Calculated properties

CuAl$_{2}$ (copper dialuminide) [I4/mcm, #140], freestanding 0.6-nm-diameter nanowire oriented along the [100] direction, modeled as a periodic Al$_{8}$Cu$_{4}$ cell of 12 atoms
functional: PBEsol on rescaled r²SCAN geometries
remark: partly reconstructed from the ideal cut
density of states at the Fermi level: 0.496 states/(eV atom)

Pt (platinum) [Fm$\bar{3}$m, #225], freestanding 0.44-nm-diameter nanowire oriented along the [111] direction, periodic cell containing 7 atoms
functional: RPBE on rescaled PBEsol geometries
density of states at the Fermi level: 2.60 states/(eV atom)

RuAl (ruthenium aluminide) [Pm$\bar{3}$m, #221], ruthenium atoms randomly occupying aluminum lattice sites, c = 2.8/100 per lattice site, or 6% relative to Al sites only
functional: LDA on PBEsol geometries
remark: run without spin, though such a defect may be magnetic
density of states at the Fermi level: 0.91 states/(eV atom)

Al$_{3}$Ti (titanium trialuminide) [I4/mmm, #139], freestanding 0.44 nm (101) film, D022 structure, 5 atomic layers, both faces Al-terminated and cut 0.87 Å above the next Al layer
functional: PBEsol on rescaled r²SCAN geometries
remark: functionals differ widely on its moments
density of states at the Fermi level: 0.659 states/(eV atom)